When monolayer phosphorene on W(100) is calculated with r2SCAN+rVV10 (remark: the sheet didn't stay whole), the unrelaxed work of separation W$_{sep}$ is 7.048 J m⁻², the interface distance d is 1.565 angstrom, the work function Φ of the contact is 4.200 eV and the vacuum level with the sheet relative to that without it is 0.257 eV.
When 1L HfSe$_2$ in contact with Ti$_3$C$_2$Cl$_2$ is calculated with r2SCAN+rVV10, the unrelaxed work of separation W$_{sep}$ is 0.243 J m⁻², the interface distance d is 3.39 angstrom, the work function Φ of the contact is 4.527 eV and the vacuum level with the sheet relative to that without it is 0.475 eV.
When 1L MoSe$_2$ in contact with ZrN(100) is calculated with r2SCAN+rVV10, the unrelaxed work of separation W$_{sep}$ is 1.037 J m⁻², the interface distance d is 2.986 angstrom, the work function Φ of the contact is 2.213 eV and the vacuum level with the sheet relative to that without it is 1.896 eV.
We ran r2SCAN+rVV10 on 1L HfSe$_2$ in contact with Ru(0001) and found that its unrelaxed work of separation W$_{sep}$ is 1.391 J m⁻², its interface distance d is 2.344 angstrom, its work function Φ of the contact is 5.068 eV and its vacuum level with the sheet relative to that without it is -0.206 eV.